compound; symmetry; system; functional; formation energy [eV/atom]; expt.
tetragonal Fe3MnPr4Si4; P-4m2; -; r2SCAN; -0.48; -
hexagonal Co3Ti3BP2; P-62m; -; r2SCAN; -0.93; -
rhombohedral TmRbS2; R-3m; -; PBE; -1.86; -
orthorhombic Lu3O6B; Cmc21; -; PBE; -3.18; -
triclinic Ti5Fe3O12; P1; -; r²SCAN+U; -2.72; -
LiInSi2Se6; Cc; -; r²SCAN+rVV10; -0.70; -
tetragonal beryllium aluminum oxide; I-42d; -; r2SCAN; -3.14; BeAl2O4 (Pnma): formation enthalpy = -2280 kJ/mol (298 K)
tetragonal Co3YSi; P4mm; NSP calculation; r2SCAN; -0.18; -
cubic trilithium bismuthide; -; -; HSE06; -0.63; formation enthalpy = -0.6019 eV/atom
monoclinic BiLaSb4; P21/m; -; r2SCAN; -0.50; -
CaBeF4; I41/amd; -; r2SCAN; -3.91; -
TiNiSi-type SnPtLa; Pnma; -; r2SCAN; -1.15; -
hexagonal GaCaGe; P63/mmc; -; PBEsol; -0.57; -
Hg; P4132; -; r2SCAN; 0.00; -
Li6Mn4O7; R3; -; r2SCAN; -1.92; -
triclinic Ga4Mn3Si3N10; P1; -; r2SCAN; -0.85; -
Cu2MnSn; Fm-3m; -; r²SCAN+rVV10; -0.01; -
NaCoGeO4; P-6; -; r2SCAN; -1.67; -
orthorhombic Pd5Gd2Se2S6; C222; -; r2SCAN; -1.04; -
tetragonal lithium nitridovanadate; P42/nmc; -; r2SCAN; -0.91; -
monoclinic Cs2NaBF6; Pc; -; r2SCAN; -3.10; -
orthorhombic Hf4Ba3O11; Cmmm; -; PBE; -3.31; -
monoclinic vanadium(III) borate; C2/c; -; PBE; -2.26; -
hexagonal Fe3Mn3GeP2; P-6; -; r2SCAN; -0.43; -